Simulation summary

With HSE06 (relaxed in HSE06), we obtain for interstitial H in amorphous In-Ga-Sn oxide (In:Ga:Sn = 1:1:1) (remark: a learned potential made the glass; not checked against measurements; leaves out levels buried in the valence band; some of its traps are shallow in r2SCAN, and may ionise in a larger cell) a σ across sites of the filled Kohn–Sham defect level (charge -1), hydroxyl with a trapped electron pair of 0.40 eV.